{"compound": "Al1 O4 Ta1", "space_group": "Pbcn", "method": "DFT-r2SCAN", "Pugh's ratio B/G": 1.83, "longitudinal wave speed cL [km s⁻¹]": 7.76, "vt [km s⁻¹]": 4.36, "Debye sound velocity vD [km s⁻¹]": 4.85, "θD [K]": 671, "minimum lattice thermal conductivity [W/m-K]": 2.0}